First-principles data

According to r²SCAN on HSE06 geometries, H<sub>i</sub> in α-Al<sub>2</sub>O<sub>3</sub> (R-3c, no. 167) (charge 0, spin 1/2, about S6 symmetry, nucleus: Al with 6 O at 1.85 to 1.97 Å, 3.66 Å from the atom with the most spin, mean of 6 alike) (remark: this charge is never the stable one) has a quadrupole coupling constant C<sub>Q</sub>(²⁷Al) of 2.06 MHz and an integrated spin magnetization in the atom's Voronoi volume of 0.002 electrons.